Relaxed structures from a DFT study of these cases, among others:
- the reaction Zr(OCH3)2* + F* + CH3OH(g) → Zr(OCH3)3* + HF(g) at a top Zr atom (originally bonded to 6 F) on β-ZrF4(-111)
- the reaction Zr(OCH3)3* + F* → Zr vacancy + ZrF(OCH3)3(g) at a top Zr atom (originally bonded to 6 F) on β-ZrF4(-111)
- the reaction Zr* + 4 F* → Zr vacancy + ZrF4(g) at a top Zr atom (originally bonded to 6 F) on β-ZrF4(-111)
- the reaction Zr* + 4 F* + 3 CH3OH(g) → Zr vacancy + ZrF(OCH3)3(g) + 3 HF(g) at a top Zr atom (originally bonded to 6 F) on β-ZrF4(-111)
- the etch reaction ZrF4(s) + 3 CH3OH(g) → ZrF(OCH3)3(g) + 3 HF(g) of bulk ZrF4 (C2/c)
- the reaction Zr(OCH3)2* + F* + Si(CH3)3(OCH3)(g) → Zr(OCH3)3* + SiF(CH3)3(g) at a top Zr atom (originally bonded to 6 F) on β-ZrF4(-111)
- the reaction Zr* + 4 F* + 3 Si(CH3)3(OCH3)(g) → Zr vacancy + ZrF(OCH3)3(g) + 3 SiF(CH3)3(g) at a top Zr atom (originally bonded to 6 F) on β-ZrF4(-111)
- a top Zr atom (originally bonded to 6 F) carrying 2 OCH3 (the surface has 2 F fewer) on β-ZrF4(-111)

They can include metastable forms and reference structures, such as a clean host or a free molecule. Learned potentials proposed many of the starting structures, and made any amorphous part.

A slab (C3F105H9O3Zr27), relaxed in r2SCAN+rVV10 with the first 40 atoms held:
147
Lattice="12.5928 0 0 -5.6259 14.2797 0 0 0 30" pbc="T T F"
F 6.562 5.092 6
F 6.148 13.282 6.018
F -0.37 8.184 6.238
F 1.135 10.67 6.421
F 6.27 8.835 6.526
F -0.159 4.394 6.559
F 0.443 13.901 6.705
F 3.51 0.959 6.776
F 0.489 1.557 6.794
F 4.364 11.042 6.801
F -3.847 11.376 6.829
F 8.179 2.036 6.931
F 2.119 6.652 6.933
F -2.265 6.295 7.135
F 5.268 2.695 7.272
Zr 12.093 0.12 7.498
Zr 0.02 9.569 7.461
F -1.667 10.677 7.642
F 10.385 1.208 7.726
Zr 5.885 4.556 7.659
F 4.163 5.598 7.713
Zr 5.387 9.849 7.846
Zr 4.942 0.502 7.925
Zr -1.109 5.087 8.024
F 9.955 3.728 8.215
F 3.912 8.376 8.154
F -2.123 13.208 8.306
F -4.617 13.315 8.34
F 6.993 10.913 8.529
F 7.528 3.866 8.616
F 1.436 8.527 8.563
Zr -3.421 11.593 8.655
F 5.202 13.104 8.728
Zr 8.681 2.07 8.759
F 0.542 6.084 8.799
Zr 2.582 6.747 8.757
F -1.248 8.412 8.835
F 6.688 1.378 8.873
F 6.454 6.139 8.859
F 0.396 10.797 9.154
F 6.271 8.589 9.336
F -0.287 3.615 9.372
F -3.402 9.606 9.412
F 8.809 0.099 9.46
F -0.161 0.951 9.475
F 4.405 10.839 9.538
F 0.053 13.423 9.465
F 4.025 1.561 9.565
F 5.022 3.982 9.567
F 2.649 4.78 9.664
F -1.956 6.078 9.76
F 4.332 6.81 10.08
F 8.293 7.269 10.145
F 10.355 2.147 10.198
F -1.762 11.547 10.169
F 2.152 12.15 10.173
F 1.72 2.513 10.415
Zr -2.411 7.994 10.423
Zr 4.077 12.704 10.393
F -4.265 12.036 10.615
Zr 6.244 7.138 10.726
F 7.941 2.646 10.786
Zr 3.627 3.167 10.762
F 1.875 7.247 10.806
Zr 0.135 11.927 10.829
Zr -0.322 2.306 10.96
F -0.468 7.944 11.123
F 5.971 12.724 11.103
F 6.781 5.163 11.231
F 0.84 9.969 11.433
F 5.595 2.8 11.648
F 5.665 8.979 11.612
F -0.84 4.265 11.717
F -0.525 13.789 11.848
F 0.272 0.467 11.877
F -2.524 9.357 11.854
F 3.807 14.115 11.885
F 3.998 11.334 12
F 9.227 4.325 12.111
F 3.521 4.641 12.117
F -2.509 6.722 12.139
F 3.452 1.726 12.201
F 3.147 8.921 12.173
F -3.126 13.625 12.321
F 5.036 6.674 12.448
F 7.471 7.377 12.412
Zr 7.302 3.614 12.479
Zr 1.098 8.204 12.471
F -0.992 11.405 12.516
F 1.439 12.18 12.478
Zr 7.551 12.751 12.512
F 10.923 1.982 12.566
F 0.845 2.777 12.693
F -0.081 6.525 13.091
F 6.308 11.119 13.113
F -3.746 11.168 13.083
Zr -1.74 5.141 13.329
Zr 4.727 9.735 13.269
F 8.181 2.001 13.365
F 2.356 6.741 13.42
Zr 4.084 0.06 13.536
F -0.69 8.884 13.576
F 5.565 13.512 13.576
F 5.545 4.206 13.655
F 7.771 5.175 13.844
Zr 9.97 0.761 13.921
F 1.626 9.711 13.908
Zr 4.057 5.675 14.028
Zr -2.088 10.387 13.994
F 9.124 8.74 14.135
F 6.475 8.88 14.235
F 5.085 1.523 14.253
F -4.72 13.193 14.335
F 2.935 13.484 14.258
F 10.07 3.676 14.354
F 2.754 4.007 14.367
F 4.091 8.262 14.412
F 0.269 13.412 14.362
F 2.467 1.102 14.506
Zr 7.773 7.225 14.503
F 3.672 10.993 14.504
Zr 1.622 11.819 14.535
F -2.12 12.632 14.47
O -0.109 4.464 14.622
F 9.789 6.352 14.632
Zr 1.055 2.678 14.771
O 11.971 1.405 14.912
F 5.874 6.424 14.85
F -0.214 10.987 14.927
H -0.45 6.352 15.47
F 9.42 1.175 15.682
C 0.052 5.41 15.706
F 3.556 5.903 15.845
F -2.547 10.363 15.822
H 1.111 5.624 15.859
H 6.001 13.912 15.97
C 12.09 0.609 16.122
H 0.547 0.415 16.347
F 7.902 7.399 16.371
F 1.902 11.983 16.39
O 1.424 2.935 16.605
H -0.388 5 16.616
H 11.604 1.128 16.947
H 3.035 3.662 17.643
C 1.998 3.364 17.813
H 1.445 4.221 18.206
H 1.963 2.553 18.543

A slab (C3F105H9O3Zr27), relaxed in r2SCAN+rVV10 with the first 40 atoms held:
147
Lattice="12.5928 0 0 -5.6259 14.2797 0 0 0 30" pbc="T T F"
F 6.562 5.092 6
F 6.148 13.282 6.018
F -0.37 8.184 6.238
F 1.135 10.67 6.421
F 6.27 8.835 6.526
F -0.159 4.394 6.559
F 0.443 13.901 6.705
F 3.51 0.959 6.776
F 0.489 1.557 6.794
F 4.364 11.042 6.801
F -3.847 11.376 6.829
F 8.179 2.036 6.931
F 2.119 6.652 6.933
F -2.265 6.295 7.135
F 5.268 2.695 7.272
Zr 12.093 0.12 7.498
Zr 0.02 9.569 7.461
F -1.667 10.677 7.642
F 10.385 1.208 7.726
Zr 5.885 4.556 7.659
F 4.163 5.598 7.713
Zr 5.387 9.849 7.846
Zr 4.942 0.502 7.925
Zr -1.109 5.087 8.024
F 9.955 3.728 8.215
F 3.912 8.376 8.154
F -2.123 13.208 8.306
F -4.617 13.315 8.34
F 6.993 10.913 8.529
F 7.528 3.866 8.616
F 1.436 8.527 8.563
Zr -3.421 11.593 8.655
F 5.202 13.104 8.728
Zr 8.681 2.07 8.759
F 0.542 6.084 8.799
Zr 2.582 6.747 8.757
F -1.248 8.412 8.835
F 6.688 1.378 8.873
F 6.454 6.139 8.859
F 0.396 10.797 9.154
F 6.27 8.586 9.335
F -0.271 3.609 9.357
F -3.402 9.608 9.417
F 8.819 0.102 9.476
F -0.171 0.932 9.48
F 4.411 10.835 9.54
F 0.062 13.42 9.454
F 4.037 1.563 9.587
F 5.003 3.994 9.558
F 2.638 4.785 9.675
F -1.949 6.081 9.762
F 4.336 6.81 10.079
F 8.294 7.268 10.146
F 10.354 2.167 10.154
F -1.758 11.548 10.166
F 2.161 12.148 10.177
F 1.724 2.495 10.399
Zr -2.409 7.995 10.425
Zr 4.087 12.697 10.395
F -4.259 12.058 10.623
Zr 6.252 7.134 10.725
F 7.93 2.628 10.815
Zr 3.614 3.181 10.77
F 1.878 7.248 10.803
Zr 0.145 11.928 10.827
Zr -0.323 2.301 10.947
F -0.467 7.991 11.113
F 5.973 12.758 11.127
F 6.776 5.156 11.245
F 0.907 9.974 11.419
F 5.569 2.83 11.628
F 5.704 8.987 11.618
F -0.874 4.245 11.692
F -0.536 13.751 11.839
F 0.306 0.487 11.882
F -2.546 9.348 11.867
F 3.766 14.068 11.909
F 4.017 11.316 11.996
F 9.195 4.327 12.135
F 3.494 4.649 12.141
F -2.502 6.717 12.137
F 3.178 8.909 12.18
F 3.414 1.765 12.255
F -3.107 13.658 12.341
F 5.041 6.688 12.44
F 7.48 7.349 12.421
F 10.868 1.922 12.473
Zr 7.278 3.599 12.499
Zr 1.105 8.214 12.462
F -0.95 11.33 12.492
F 1.448 12.192 12.495
Zr -5.018 12.774 12.531
F 0.853 2.815 12.669
F -0.077 6.511 13.027
F 6.306 11.146 13.138
F -3.76 11.164 13.084
Zr -1.72 5.131 13.32
Zr 4.752 9.733 13.271
F 8.194 2.001 13.412
F 2.338 6.753 13.434
Zr 4.119 0.102 13.548
F -0.677 8.867 13.574
F 5.6 13.559 13.595
F 5.517 4.239 13.658
Zr 9.955 0.751 13.9
F 7.766 5.142 13.888
F 1.64 9.703 13.907
F 5.364 1.517 13.984
Zr 4.065 5.739 14.04
Zr -2.083 10.383 13.98
F 9.143 8.72 14.146
F 6.496 8.879 14.233
F 10.141 3.612 14.315
F -4.692 13.249 14.348
F 2.929 13.513 14.294
F 2.755 4.048 14.425
F 4.117 8.22 14.395
F -2.083 12.57 14.379
F 0.273 13.392 14.426
Zr 7.795 7.209 14.507
F 3.68 10.985 14.498
Zr 1.623 11.803 14.543
F -0.539 1.542 14.635
O -0.077 4.505 14.613
F 9.806 6.317 14.636
O 2.671 1.146 14.745
Zr 1.124 2.712 14.745
F 5.893 6.437 14.859
F -0.199 10.957 14.937
H -0.271 6.436 15.397
F 9.692 1.115 15.727
C 0.098 5.45 15.691
F -2.546 10.373 15.812
H 4.078 0.127 15.934
H 1.157 5.552 15.935
F 3.579 5.944 15.862
C 3.12 0.676 16.026
F 7.924 7.386 16.375
F 1.913 11.959 16.398
H -3.23 14.26 16.45
O 1.158 2.829 16.628
H -0.458 5.112 16.567
H 3.321 1.516 16.689
C 1.036 3.014 18.013
H -0.016 2.974 18.302
H 1.458 3.981 18.296
H 1.576 2.223 18.539

A slab (C3F105H9O3Zr27), relaxed in r2SCAN+rVV10 with the first 40 atoms held:
147
Lattice="12.5928 0 0 -5.6259 14.2797 0 0 0 30" pbc="T T F"
F 6.562 5.092 6
F 6.148 13.282 6.018
F -0.37 8.184 6.238
F 1.135 10.67 6.421
F 6.27 8.835 6.526
F -0.159 4.394 6.559
F 0.443 13.901 6.705
F 3.51 0.959 6.776
F 0.489 1.557 6.794
F 4.364 11.042 6.801
F -3.847 11.376 6.829
F 8.179 2.036 6.931
F 2.119 6.652 6.933
F -2.265 6.295 7.135
F 5.268 2.695 7.272
Zr 12.093 0.12 7.498
Zr 0.02 9.569 7.461
F -1.667 10.677 7.642
F 10.385 1.208 7.726
Zr 5.885 4.556 7.659
F 4.163 5.598 7.713
Zr 5.387 9.849 7.846
Zr 4.942 0.502 7.925
Zr -1.109 5.087 8.024
F 9.955 3.728 8.215
F 3.912 8.376 8.154
F -2.123 13.208 8.306
F -4.617 13.315 8.34
F 6.993 10.913 8.529
F 7.528 3.866 8.616
F 1.436 8.527 8.563
Zr -3.421 11.593 8.655
F 5.202 13.104 8.728
Zr 8.681 2.07 8.759
F 0.542 6.084 8.799
Zr 2.582 6.747 8.757
F -1.248 8.412 8.835
F 6.688 1.378 8.873
F 6.454 6.139 8.859
F 0.396 10.797 9.154
F 6.269 8.586 9.336
F -0.273 3.61 9.359
F -3.402 9.608 9.416
F 8.819 0.102 9.475
F -0.169 0.936 9.477
F 4.41 10.834 9.54
F 0.061 13.42 9.455
F 4.034 1.566 9.586
F 5.004 3.997 9.56
F 2.64 4.787 9.68
F -1.949 6.081 9.762
F 4.336 6.811 10.078
F 8.295 7.267 10.145
F 10.353 2.165 10.153
F -1.758 11.548 10.166
F 2.161 12.148 10.178
F 1.722 2.501 10.407
Zr -2.409 7.995 10.424
Zr 4.087 12.696 10.394
F -4.258 12.059 10.623
Zr 6.252 7.132 10.725
F 7.93 2.628 10.817
Zr 3.616 3.183 10.772
F 1.877 7.248 10.802
Zr 0.144 11.928 10.827
Zr -0.326 2.3 10.948
F -0.467 7.988 11.115
F 5.974 12.748 11.124
F 6.785 5.155 11.245
F 0.906 9.973 11.419
F 5.57 2.833 11.628
F 5.701 8.983 11.618
F -0.864 4.247 11.698
F -0.536 13.75 11.839
F 0.297 0.481 11.877
F -2.546 9.347 11.866
F 3.77 14.068 11.907
F 4.016 11.316 11.998
F 9.202 4.322 12.138
F -2.504 6.716 12.137
F 3.482 4.638 12.157
F 3.176 8.909 12.179
F 3.416 1.764 12.255
F -3.109 13.662 12.342
F 5.041 6.678 12.435
F 7.479 7.352 12.421
F 10.86 1.929 12.472
Zr 7.28 3.598 12.502
Zr 1.105 8.214 12.463
F -0.951 11.33 12.491
F 1.447 12.19 12.495
Zr -5.018 12.773 12.531
F 0.845 2.793 12.678
F -0.079 6.515 13.035
F 6.309 11.141 13.136
F -3.757 11.166 13.084
Zr -1.72 5.133 13.322
Zr 4.752 9.734 13.27
F 8.2 2.003 13.414
F 2.337 6.75 13.432
Zr 4.12 0.105 13.548
F -0.677 8.87 13.574
F 5.602 13.55 13.59
F 5.519 4.24 13.66
Zr 9.962 0.747 13.899
F 7.771 5.145 13.885
F 1.642 9.702 13.909
F 5.37 1.518 13.98
Zr 4.066 5.743 14.044
Zr -2.081 10.385 13.982
F 9.144 8.724 14.146
F 6.495 8.879 14.235
F 10.143 3.624 14.328
F -4.689 13.25 14.349
F 2.934 13.507 14.291
F 4.12 8.212 14.387
F -2.08 12.572 14.377
F 0.277 13.392 14.427
F 2.756 4.047 14.459
Zr 7.798 7.212 14.506
F 3.683 10.981 14.501
Zr 1.625 11.804 14.544
F -0.548 1.536 14.627
O -0.068 4.504 14.614
F 9.81 6.324 14.636
O 2.675 1.15 14.744
Zr 1.121 2.714 14.75
F 5.897 6.436 14.858
F -0.197 10.958 14.936
H -0.239 6.434 15.403
F 9.688 1.11 15.725
C 0.104 5.44 15.7
F -2.546 10.379 15.813
H 4.076 0.119 15.931
F 3.583 5.969 15.862
C 3.12 0.672 16.023
H 1.159 5.52 15.966
F 7.924 7.389 16.374
F 1.914 11.959 16.399
H -3.234 14.257 16.442
O 1.086 2.736 16.639
H -0.477 5.109 16.562
H 3.324 1.507 16.692
C 0.787 2.616 18.005
H 0.224 1.698 18.182
H 0.191 3.469 18.335
H 1.713 2.59 18.585

A slab (C3F105H9O3Zr27), relaxed in r2SCAN+rVV10 with the first 40 atoms held:
147
Lattice="12.5928 0 0 -5.6259 14.2797 0 0 0 30" pbc="T T F"
F 6.562 5.092 6
F 6.148 13.282 6.018
F -0.37 8.184 6.238
F 1.135 10.67 6.421
F 6.27 8.835 6.526
F -0.159 4.394 6.559
F 0.443 13.901 6.705
F 3.51 0.959 6.776
F 0.489 1.557 6.794
F 4.364 11.042 6.801
F -3.847 11.376 6.829
F 8.179 2.036 6.931
F 2.119 6.652 6.933
F -2.265 6.295 7.135
F 5.268 2.695 7.272
Zr 12.093 0.12 7.498
Zr 0.02 9.569 7.461
F -1.667 10.677 7.642
F 10.385 1.208 7.726
Zr 5.885 4.556 7.659
F 4.163 5.598 7.713
Zr 5.387 9.849 7.846
Zr 4.942 0.502 7.925
Zr -1.109 5.087 8.024
F 9.955 3.728 8.215
F 3.912 8.376 8.154
F -2.123 13.208 8.306
F -4.617 13.315 8.34
F 6.993 10.913 8.529
F 7.528 3.866 8.616
F 1.436 8.527 8.563
Zr -3.421 11.593 8.655
F 5.202 13.104 8.728
Zr 8.681 2.07 8.759
F 0.542 6.084 8.799
Zr 2.582 6.747 8.757
F -1.248 8.412 8.835
F 6.688 1.378 8.873
F 6.454 6.139 8.859
F 0.396 10.797 9.154
F -0.273 3.619 9.368
F 6.256 8.586 9.351
F -3.397 9.609 9.415
F 8.808 0.099 9.461
F -0.154 0.948 9.475
F 4.408 10.837 9.539
F 0.06 13.418 9.451
F 4.028 1.576 9.567
F 5.014 4.001 9.58
F 2.659 4.798 9.722
F -1.958 6.08 9.758
F 10.362 2.157 10.145
F 4.329 6.811 10.073
F 8.289 7.284 10.163
F -1.758 11.551 10.17
F 2.156 12.146 10.169
F 1.729 2.51 10.414
Zr -2.406 7.996 10.428
Zr 4.08 12.705 10.387
F -4.266 12.033 10.613
Zr 6.237 7.119 10.733
F 7.955 2.634 10.809
Zr 3.629 3.168 10.785
F 1.878 7.261 10.798
Zr 0.141 11.929 10.826
Zr -0.324 2.308 10.952
F -0.462 7.95 11.126
F 5.971 12.742 11.107
F 6.823 5.151 11.219
F 0.844 9.978 11.433
F 5.594 2.812 11.645
F 5.663 8.943 11.636
F -0.825 4.272 11.715
F -0.498 13.792 11.828
F 0.278 0.478 11.881
F -2.52 9.361 11.86
F 3.787 14.094 11.889
F 4.007 11.34 11.993
F -2.498 6.72 12.138
F 3.46 1.691 12.193
F 9.248 4.32 12.154
F 3.151 8.938 12.163
F 3.374 4.509 12.282
F -3.106 13.606 12.306
F 5.003 6.582 12.428
F 7.449 7.34 12.429
F 10.838 1.978 12.468
Zr 7.315 3.618 12.494
Zr 1.116 8.217 12.469
F -0.988 11.42 12.518
F 1.45 12.184 12.48
Zr 7.562 12.76 12.515
F 0.854 2.779 12.681
F -0.07 6.546 13.106
F 6.327 11.123 13.106
F -3.743 11.172 13.098
Zr -1.701 5.152 13.337
Zr 4.736 9.764 13.266
F 8.2 2.023 13.429
F 2.373 6.739 13.394
Zr 4.103 0.035 13.518
F 5.589 4.204 13.638
F -0.675 8.899 13.571
F 5.573 13.509 13.578
Zr 9.995 0.752 13.899
F 7.794 5.172 13.88
F 1.643 9.721 13.909
Zr -2.079 10.388 13.995
Zr 4.038 5.668 14.084
F 9.129 8.735 14.138
F 5.112 1.512 14.219
F 6.493 8.874 14.24
F -4.719 13.239 14.326
F 2.919 13.539 14.274
F 10.156 3.692 14.393
F 4.099 8.325 14.404
F 0.271 13.412 14.359
F 2.507 1.061 14.506
Zr 7.781 7.223 14.512
F 3.678 11.039 14.493
Zr 1.634 11.826 14.537
F -2.115 12.621 14.472
F -0.591 1.504 14.579
O 0.001 4.471 14.587
F 9.819 6.361 14.632
Zr 1.146 2.684 14.746
O 2.976 3.881 14.817
F 5.861 6.412 14.863
F -0.199 10.993 14.925
H -0.268 6.341 15.484
F 9.683 1.118 15.723
C 0.053 5.33 15.75
F 3.451 6.222 15.806
F -2.522 10.343 15.827
H 4.781 3.863 15.893
C 3.742 3.528 16
H 3.782 2.445 16.103
H 1.079 5.404 16.114
F 7.901 7.358 16.384
F 1.902 12 16.392
H -0.6 4.937 16.532
O 0.922 2.524 16.614
H 3.304 3.991 16.882
H 11.835 1.702 17.461
C 0.205 2.123 17.759
H 0.78 1.37 18.301
H 0.042 2.984 18.41
